First-principles data

vdW-DF-cx gives HfPdAgAl in F-43m an E_form of -0.49 eV/atom. r²SCAN gives ordered Mg0.2Hg0.8S0.2Se0.2Te0.6 in Cm an E_form of -0.43 eV/atom. HSE06 gives Ti6Ga2N in I4/mmm an E_form of -0.72 eV/atom. rVV10 gives ordered HgI2Br0.5Cl0.5 in P1 an E_form of -0.59 eV/atom.